First-principles data

According to PET-MAD-S 1.6 (machine-learned potential), rhombohedral ordered CoGe0.25Si0.75 (R3) (under 7.5 GPa) has a volume of 10.5 Å³/atom.

At the TPSS level, rhombohedral ordered Sn0.25Si0.25Ge0.5 (R-3m) (+1.5% (0001) biaxial strain) shows a theoretical band gap of 0.00 eV.

At the GGA-PBEsol level, cubic PtNiSi (F-43m) shows a formation energy of -0.20 eV/atom.

According to LDA, orthorhombic IrHf2VO8 (Cmm2) (at the lattice parameters of IrHf2NbO8) (remark: doubtful: the gap is so narrow that the bands may be crossed or inverted) has a theoretical band gap of 0.11 eV.